First-principles data

## tetradymite-type Bi<sub>2</sub>Te<sub>2</sub>Se [R-3m]
r2SCAN's bands fitted to HSE06's (with spin-orbit coupling) results
HSE06+SOC band gap of the bands used: 0.21 eV

## Hg<sub>2</sub>CoLa<sub>6</sub>(010) slab [Amm2], without spin polarization
r2SCAN meta-GGA results
electron work function: 3.02 eV